Q: What does rev-vdW-DF2//r²SCAN+rVV10 give for a neutral S atom on Ge's site in Ge(001)-(2×1):Cl (1.28 nm² surface cell) (remark: r2SCAN+rVV10 missed its lab check; includes a rearrangement of the surface; other bonds change too)?
A: The segregation energy from the ninth atomic layer to the top atomic layer (negative if favourable) is -0.96 eV.

Q: What does r²SCAN+rVV10 give for a neutral Sb atom on Si's site in Si(001)-(2×1):Br (2.36 nm² surface cell) (remark: this method missed its lab check)?
A: The segregation energy from the ninth atomic layer to the top atomic layer (negative if favourable) is -0.03 eV, the segregation energy from the ninth atomic layer to the second atomic layer (negative if favourable) is -0.07 eV, the segregation energy from the ninth atomic layer to the third atomic layer (between the dimer rows) (negative if favourable) is -0.04 eV, the segregation energy from the ninth atomic layer to the third atomic layer (under a dimer row) (negative if favourable) is 0.07 eV, the segregation energy from the ninth atomic layer to the fourth atomic layer (between the dimer rows) (negative if favourable) is -0.09 eV and the segregation energy from the ninth atomic layer to the fourth atomic layer (under a dimer row) (negative if favourable) is 0.10 eV.